formula & system & theory & remark & result \\
\hline
In-Ga-Zn oxide (amorphous, 4:2:3 metal atomic ratio) & O atom (bonded to 1 In, 1 Ga and 2 Zn; 2.99 Å from the defect) at an O vacancy (charge 0; the missing O was bonded to 2 In and 1 Ga; nearest metals Ga at 1.4 Å, In at 1.8 Å, In at 2.3 Å, Zn at 2.7 Å and Zn at 3.4 Å) & r²SCAN & such values missed their lab check; a learned potential made the glass; the sign means little, as η is near 1 & electric quadrupole coupling constant C_Q of the O-17 nucleus -4.03 MHz; electric field gradient asymmetry parameter 0.90 \\
Ta$_{36}$Al$_{54}$N$_{10}$ in amorphous form & generated by melt quenching & PBEsol & a learned potential made the glass & density 8.53 g/cm3 \\